First-principles data

Q: What does r²SCAN give for the hafnium tungsten oxide HfW$_{2}$O$_{8}$ (C2/c)?
A: The calculated density is 6.46 g cm⁻³, the decomposition energy (negative if stable) is 43 meV/atom and the cohesive energy E$_{c}$ is 6.77 eV/atom.

Q: What does r²SCAN give for the zinc titanium nitride ZnTi$_{3}$N$_{2}$ (P6$_{3}$/mmc)?
A: The V/N is 12 Å^3/atom.